Q: What does DD-r²SCAN give for nickel substituting for hafnium (NiHf) in m-HfO₂ (N↑ − N↓ equivalent to 2 μB at q = 0 and 1 μB at q = -1) (remark: the spin is unsure; a lower electronic state was found; such values missed their lab check)?
A: The E_em for electron capture at q = 0 (vertical, if radiative) is 3.66 eV and the E_opt (vertical), electron photoionization to the conduction band from charge -1 is 6.37 eV.

Q: What does HSE06 hybrid DFT give for tungsten at an interstitial site (Wᵢ) in alpha-GaN (spin magnetic moments of 2 and 1 μB in charge states +2 and +1, respectively, metastable in charge state +2) (remark: such energies were too low in their lab check)?
A: The E_em for electron capture at q = +2 (vertical, if radiative) is 0.24 eV, the E_opt (vertical), electron photoionization to the conduction band from charge +1 is 2.20 eV, the E_em for hole capture at q = +1 (vertical, if radiative) is 1.01 eV and the vertical photoionization energy for hole emission from charge state +2 is 2.98 eV.

Task: estimate the HSE06 hybrid DFT result for silicon substituting for nitrogen (SiN) in wurtzite AlN (spin magnetic moments of 0 and 1 μB in charge states +5 and +4, respectively, metastable in charge state +4) (remark: the same atoms are lower as another defect; it has rearranged away from the named sites; one charge is never the lowest (negative U); an unsure charge correction; such energies were too low in their lab check).
Answer: E_em for electron capture at q = +5 (vertical, if radiative) 2.16 eV and vertical photoionization energy for hole emission from charge state +5 3.44 eV

Task: estimate the HSE06 hybrid DFT result for carbon substituting for oxygen (CO) in alpha-quartz SiO₂ (N↑ − N↓ equivalent to 0 μB at q = +2 and 1 μB at q = +1) (remark: one charge is never the lowest (negative U); such energies were too low in their lab check).
Answer: E_em for electron capture at q = +2 (vertical, if radiative) 4.01 eV, E_opt (vertical), electron photoionization to the conduction band from charge +1 7.10 eV, E_em for hole capture at q = +1 (vertical, if radiative) 0.72 eV and vertical photoionization energy for hole emission from charge state +2 3.81 eV

Q: What does DD-r²SCAN give for nitrogen at an interstitial site (Nᵢ) in beta-Ga₂O₃ (spin magnetic moments of 2 and 1 μB in charge states +1 and 0, respectively, metastable in charge state +1) (remark: such values missed their lab check)?
A: The E_em for electron capture at q = +1 (vertical, if radiative) is 1.08 eV and the E_opt (vertical), electron photoionization to the conduction band from charge 0 is 4.13 eV.

Q: What does HSE06 hybrid DFT give for rhodium at an interstitial site (Rhᵢ) in β-Si₃N₄ (P6₃/m) (N↑ − N↓ equivalent to 1 μB at q = -2 and 0 μB at q = -3) (remark: one charge is never the lowest (negative U); the same atoms are lower as another defect; such energies were too low in their lab check)?
A: The E_em for electron capture at q = -2 (vertical, if radiative) is 0.18 eV, the E_opt (vertical), electron photoionization to the conduction band from charge -3 is 2.31 eV, the E_em for hole capture at q = -3 (vertical, if radiative) is 3.46 eV and the vertical photoionization energy for hole emission from charge state -2 is 5.58 eV.

Q: What does DD-r²SCAN give for Sc on Si's site in diamond cubic Si (Fd-3m) (net spin 0 μB at charge +1 and 1 μB at charge 0, in a metastable form at charge 0) (remark: it has rearranged away from the named sites; such values missed their lab check)?
A: The E_em for electron capture at q = +1 (vertical, if radiative) is 0.71 eV, the E_opt (vertical), electron photoionization to the conduction band from charge 0 is 0.85 eV, the E_em for hole capture at q = 0 (vertical, if radiative) is 0.29 eV and the vertical photoionization energy for hole emission from charge state +1 is 0.44 eV.

Q: What does r2SCAN meta-GGA give for Mo on Si's site in 4H-SiC (P63mc) (on the quasi-cubic site of Si, net spin 1 μB at charge +1 and 2 μB at charge 0) (remark: such energies were too low in their lab check)?
A: The E_em for electron capture at q = +1 (vertical, if radiative) is 1.42 eV, the E_opt (vertical), electron photoionization to the conduction band from charge 0 is 2.04 eV, the E_em for hole capture at q = 0 (vertical, if radiative) is 0.57 eV and the vertical photoionization energy for hole emission from charge state +1 is 1.18 eV.

Task: estimate the HSE06 hybrid DFT result for Hg on Zr's site in monoclinic ZrO2 (P21/c) (net spin 1 μB at charge -1 and 0 μB at charge -2) (remark: one charge is never the lowest (negative U); such energies were too low in their lab check).
Answer: E_em for electron capture at q = -1 (vertical, if radiative) 2.97 eV and E_opt (vertical), electron photoionization to the conduction band from charge -2 4.76 eV

Q: What does r2SCAN meta-GGA give for fluorine at an interstitial site (Fᵢ) in InGaZnO₄ (P2/m) (no cation disorder, net spin moment 2 μB in charge state +1 and 1 μB in charge state 0, charge state 0 being a metastable configuration) (remark: the same atoms are lower as another defect; one charge would lose its carrier to a band; such energies were too low in their lab check)?
A: The E_em for electron capture at q = +1 (vertical, if radiative) is 1.56 eV and the vertical photoionization energy for hole emission from charge state +1 is 0.23 eV.

Task: estimate the DD-r²SCAN result for osmium substituting for aluminum (OsAl) in alpha-Al₂O₃ (R3̄c) (N↑ − N↓ equivalent to 2 μB at q = +1 and 1 μB at q = 0) (remark: such values missed their lab check).
Answer: E_em for electron capture at q = +1 (vertical, if radiative) 4.54 eV, E_opt (vertical), electron photoionization to the conduction band from charge 0 6.75 eV, E_em for hole capture at q = 0 (vertical, if radiative) 3.40 eV and vertical photoionization energy for hole emission from charge state +1 5.61 eV

Task: estimate the r2SCAN meta-GGA result for a substitutional titanium impurity (TiGe) in diamond-cubic Ge (Fd3̄m) (N↑ − N↓ equivalent to 0 μB at q = 0 and 1 μB at q = -1) (remark: such energies were too low in their lab check).
Answer: E_em for electron capture at q = 0 (vertical, if radiative) 0.06 eV, E_opt (vertical), electron photoionization to the conduction band from charge -1 0.11 eV, E_em for hole capture at q = -1 (vertical, if radiative) 0.34 eV and vertical photoionization energy for hole emission from charge state 0 0.39 eV